Computed values

When ordered Sn0.25Si0.75C [Cm] is calculated with DFT (r2SCAN), the formation energy from the elements is 0.81 eV/atom.
We ran SevenNet-l3i5+D3(BJ) (machine-learned potential) on BaZnAsF [P4/nmm] and found that its formation energy from the elements is -1.93 eV/atom.
When WS3 [P6/mmm] is calculated with PET-OMat-S (machine-learned potential) (remark: doubtful: it includes the strain energy of another functional's geometry), the formation energy from the elements is -0.04 eV/atom.
We ran PET-OMAD-S (machine-learned potential) on LuCu6Al6 [Immm] and found that its formation energy from the elements is -0.34 eV/atom.
We ran PBE+U on Gd5Ga3B [P63/mcm] and found that its formation energy from the elements is -0.35 eV/atom.
When In2Al2SbPAs2 [P1] (P1 order with 67% unlike pairs) is calculated with DFT (PBE), the formation energy from the elements is -0.29 eV/atom.
We ran rVV10 on Ge2Au2Te5 [P-3m1] (P-3m1 order with 0% unlike pairs) and found that its formation energy from the elements is -0.04 eV/atom.
We ran DFT (LDA) on ordered In0.75Ga0.25P [P-43m] and found that its formation energy from the elements is -0.25 eV/atom.
When HfTi7Si7Ge [Pm] is calculated with DFT (PBEsol), the formation energy from the elements is -0.83 eV/atom.
We ran WC on Pb2Mo3C3Sn2 [P3m1] (remark: doubtful: it includes the strain energy of another functional's geometry) and found that its formation energy from the elements is 0.46 eV/atom.
When Ba4Zr3HfO12 [P4/mmm] is calculated with DFT (r2SCAN), the formation energy from the elements is -3.61 eV/atom.
When NaEu2AlP3 [C2/m] is calculated with PBE+U, the formation energy from the elements is -0.92 eV/atom.
We ran DFT (PBE) on Eu3STe2 [P-3m1] and found that its formation energy from the elements is -1.83 eV/atom.
We ran DFT (PBEsol) on AgCu2Sn [P3m1] and found that its formation energy from the elements is 0.22 eV/atom.
We ran DFT (PBEsol) on Au2Mg [I4/mmm] and found that its formation energy from the elements is -0.46 eV/atom.
When KAlTe2 [Amm2] is calculated with PBE+D3(BJ), the formation energy from the elements is -0.47 eV/atom.
We ran AM05 on PbZn4Te5 [R3m] (remark: doubtful: it includes the strain energy of another functional's geometry) and found that its formation energy from the elements is -0.33 eV/atom.
We ran DFT (r2SCAN) on ScInAl2N4 [P4/mmm] and found that its formation energy from the elements is -1.00 eV/atom.
We ran DFT (PBE) on TiPtSi4 [Amm2] (remark: doubtful: it includes the strain energy of another functional's geometry) and found that its formation energy from the elements is -0.20 eV/atom.
When Mg2SnSiN4 [Ama2] is calculated with DFT (PBE) (remark: doubtful: it includes the strain energy of another functional's geometry), the formation energy from the elements is -0.65 eV/atom.
When K2MgC2O6 [R-3m] is calculated with MACE-MPA-0 (machine-learned potential), the formation energy from the elements is -2.07 eV/atom.
When NaLaPb2O6 [Amm2] is calculated with DFT (PBE) (remark: doubtful: it includes the strain energy of another functional's geometry), the formation energy from the elements is -1.52 eV/atom.
When Ta2O5 [Pbam] is calculated with DFT (PBE), the formation energy from the elements is -2.80 eV/atom. As measured, Ta2O5 (phase not stated) has a formation enthalpy of -2090.9 kJ/mol (298 K).
When CoPd2Si6 [P-3m1] is calculated with RPBE (remark: doubtful: it includes the strain energy of another functional's geometry), the formation energy from the elements is -0.18 eV/atom.